First-principles data

PBEsol predicts that CsVCl₆ [F4̄3m] has a bulk modulus B of 6 GPa.